Computed values

ZnF2 (101), reaction Zn* + 2 F* + Sn(acac)2(g) → Zn vacancy + ZnF(acac)(g) + SnF(acac)(g) at a top Zn atom (originally bonded to 5 F), in-plane supercell area: 1.32 nm2
functional: r2SCAN+rVV10
remark: this method missed its lab check on which materials etch
overall reaction energy per atom removed: 2.95 eV

sixfold-coordinated site on ScF3(100), reaction Sc* + 3 F* + 3 HNMe2(g) → Sc vacancy + Sc(NMe2)3(g) + 3 HF(g) at a top Sc atom (originally bonded to 6 F), in-plane supercell area: 1.62 nm2
functional: r2SCAN+rVV10
remark: this method missed its lab check on which materials etch; includes a rearrangement of the surface; the vacancy's form may be peculiar to r2SCAN+rVV10
overall reaction energy per atom removed: 8.67 eV

α-AlF3(01-12) at its fivefold site, reaction Al* + 3 F* + DME(g) → Al vacancy + AlF3(DME)(g) (DME = 1,2-dimethoxyethane) at a top Al atom (originally bonded to 5 F), 1.92 nm² cell
functional: ωB97M-V//r2SCAN+rVV10
remark: not checked against measurements
overall reaction energy per atom removed: 3.75 eV

SnF4(001), reaction Sn* + 4 F* + 3 CF3COOH(g) → Sn vacancy + SnF(CF3COO)3(g) + 3 HF(g) at a top Sn atom (originally bonded to 6 F), 1.65 nm² cell
functional: RPBE//r2SCAN+rVV10
remark: r2SCAN+rVV10 missed its lab check on which materials etch
overall reaction energy per atom removed: 1.79 eV

fluorinated (-111)-oriented slab of monoclinic ZrO2 with 18.0 × 10¹⁴ fluorine atoms per cm², reaction Zr* + 4 F* + 2 PEt3(g) → Zr vacancy + ZrF4(PEt3)2(g) at a top Zr atom (originally bonded to 6 F; already out on the surface, 6.4 Å from its lattice site), reconstructed surface, 1.33 nm² cell
functional: RPBE//r2SCAN+rVV10
remark: not checked against measurements; the surface has many rebuilt forms, and lower ones may exist; the surface is metastable, as it has a lower form
overall reaction energy per atom removed: 0.29 eV

bare NiO(100), reaction Ni* + 2 Htfac(g) → Ni vacancy holding 2 H + Ni(tfac)2(g) (tfac = trifluoroacetylacetonate) at a top Ni atom (originally bonded to 5 O), 1.38 nm² cell
functional: HSE06-D3(BJ)//r2SCAN+rVV10
remark: r2SCAN+rVV10 missed its lab check on which materials etch; another spin state is close in energy
overall reaction energy per atom removed: 0.37 eV

glassy GaF3, reaction Ga* + 3 F* + 2 HCOOH(g) → Ga vacancy + GaF(HCOO)2(g) + 2 HF(g) at a top Ga atom (originally bonded to 5 F), in-plane supercell area: 1.39 nm2
functional: HSE06-D3(BJ)//r2SCAN+rVV10
remark: r2SCAN+rVV10 missed its lab check on which materials etch; one site of one small amorphous model
overall reaction energy per atom removed: 2.25 eV

bulk CuCl (F-43m), etch reaction CuCl(s) + PMe3(g) → CuCl(PMe3)(g)
functional: RPBE//r2SCAN+rVV10
remark: only r2SCAN+rVV10 has a lab check's verdict
overall reaction energy per atom removed: -0.80 eV